Calculated properties

LDA run on SnGe [Pmma], (001) surface, 6.2 Å film, hydrogen-capped finished: calculated band gap = 0.91 eV
HSE06 run on PtNi2F8, (001) slab, with a thickness of about 8 Å, orientation given in the ordered crystal's own axes (remark: not the ground state) finished: calculated band gap = 3.69 eV
SG4 run on Sc3SiTe2 [C2/m], (010) slab, 12.0 Å thick finished: calculated band gap = 0.00 eV
HISS run on Zn2HgS3 [P3m1], (11-20) slab, 9.7 Å thick finished: calculated band gap = 2.89 eV
evGW0@r2SCAN run on Mg8Si3Ge [Pm-3m] finished: calculated band gap = 0.48 eV
r2SCAN+D3(BJ) run on hafnium molybdate [C2/m] finished: calculated band gap = 3.45 eV
HSE06+D3 run on TiS2I2 [P-1] finished: calculated band gap = 1.71 eV
LDA run on SnHgK2Se4 [I-42m] finished: calculated band gap = 1.41 eV; vs experimental value: SnHgK2Se4 (tetragonal): band gap = 2.01 eV
HSE06 run on AlCoNb [Pnma], (100) slab, 9.0 Å thick finished: calculated band gap = 0.00 eV
PBEsol run on yttrium pyrogermanate [C2/m] finished: calculated band gap = 4.03 eV
HSE06 run on AlCu2Ni [I4/mmm] finished: calculated band gap = 0.00 eV
LDA run on KRbBrI [P4/mmm], (110) slab, 3.5 Å thick finished: calculated band gap = 3.89 eV
MS-PBEl run on RhSn4 [Ccce], (110) surface, 5.5 Å film finished: calculated band gap = 0.00 eV
PBEsol run on ZrV2WC2 [Pmma] finished: calculated band gap = 0.00 eV
HSE06 run on Ti2Fe [I4/mmm], (110) surface, 10.4 Å film finished: calculated band gap = 0.00 eV
HSE06 run on FeCoPt4Ni4 [P4mm], (110) surface, 5.6 Å film finished: calculated band gap = 0.00 eV
vdW-DF-cx run on rutile-type iridium dioxide finished: calculated band gap = 0.00 eV; vs experimental value: band gap = 0 eV (rutile, metallic, no gap)
rSCAN run on InAu [Pm-3m] finished: calculated band gap = 0.00 eV; vs experimental value: InAu (phase not stated): band gap = 0 eV (a metal, no gap)
HSE06 run on NbRu3, (0001) film, about 9 Å thick, with Cu for the outermost Ru finished: calculated band gap = 0.00 eV
sX-LDA run on In2AsBi [I-42d], (110) slab, 9.2 Å thick finished: calculated band gap = 0.73 eV
HSE06 run on Ag6AuCuSc4 [I4mm] finished: calculated band gap = 0.00 eV
r2SCAN run on Ca2SrBaSb2O [I4mm], (100) slab, 4.8 Å thick finished: calculated band gap = 0.96 eV
LDA run on NbTaY2N4O2 [C2] finished: calculated band gap = 1.13 eV
HSE06 run on Sn2ZnLu, (100) slab, approx. thickness 8 Å, Y instead of the outermost Lu finished: calculated band gap = 0.00 eV